Calculated properties

Formula  Theory  Remark  Energy of adsorption from the free atom (negative for stable adsorption) [eV]
Ni adatom on Cu(111)  PBEsol  the same calculation in r2SCAN+rVV10 missed its lab check on metal adatoms  -3.609
single tungsten adatom on tungsten (110) with lead on a quarter of the top-layer lattice sites  r2SCAN+rVV10  this method missed its lab check on metal adatoms; the adatom is metastable, as it's lower once it enters or rearranges the surface; the added element's arrangement is assumed  -5.858